First-principles data

InTiPt6 (P4/mmm), in the CaTiPt6 lattice
functional: DFT-PBEsol
calculated band gap E_g: 0.00 eV

NbMoSe4 (R3m), at 4 GPa
functional: rev-vdW-DF2
volume per atom: 19.6 Å³/atom

LiTiIrSn (F-43m)
functional: DFT-r2SCAN
elastic constant C44: 100.2 GPa
Poisson's ratio (Voigt–Reuss–Hill average): 0.296
polycrystalline P-wave velocity: 5.093 km s⁻¹
speed of sound (shear waves, polycrystal): 2.744 km s⁻¹
θ_D^el: 366.0 K

CaPt4O8 (R-3m)
functional: MS0
near-Fermi-level density of states (DOS, window half-width ≈ 0.4 eV): 0.640 states/eV per atom

CO2 (P42/mnm), at 0.5 GPa
functional: HSE06+D3
calculated band gap E_g: 8.35 eV

KSrGeO3F (P-6m2)
functional: SevenNet-0 (machine-learned potential)
wavenumber of the lowest-lying optical phonon at the Brillouin zone centre (negative if imaginary): -138.4 cm^-1

CaAt2 (P-3m1), +3% biaxial (0001) strain at constant perpendicular cell length
functional: DFT (LDA)
calculated band gap E_g: 2.73 eV

Sn4SiCGe4 (P1)
functional: DFT-HSE06
calculated band gap E_g: 0.43 eV

Mg5S4Te (I-4)
functional: DFT-r2SCAN
conduction-band effective mass: 0.25 mₑ

YScCu2O4 (P-3m1), -2.4% biaxial strain parallel to (0001)
functional: DFT-r2SCAN
conduction-band effective mass: 0.95 mₑ

Cd5HgS4Se2 (P3m1)
functional: M06-SX
calculated band gap E_g: 1.38 eV

Eu2Pd2Ag (C2/c)
functional: HSE12
calculated band gap E_g: 0.00 eV